Task: estimate the PBEsol result for CGe2Si2 [Imm2].
Answer: ΔH$_{f}$ 0.36 eV per atom

Task: estimate the r²SCAN+rVV10 result for ZnGaAsO [Pca21].
Answer: ΔH$_{f}$ -0.92 eV per atom